Computed values

1. gas-phase oxidative addition of HBr to the acetylacetonate complex Rh(C$_2$H$_4$)$_2$(acac), yielding the bromine-bearing product RhH(C$_2$H$_4$)$_2$(acac)Br, acac: acetylacetonate: transition-state theory with Eckart tunneling on ωB97M-V//ωB97X-D3(BJ) (remark: this method missed its lab check on rates; part of the path wasn't followed, so the barrier may be higher; may be far slower at low pressure) log10 of the reaction probability per collision (100 °C, high-pressure limit) -9.3, log10 of the reaction probability per collision (200 °C, high-pressure limit) -8.2, log10 of the reaction probability per collision (300 °C, high-pressure limit) -7.5, log10 of the reaction probability per collision (400 °C, high-pressure limit) -6.9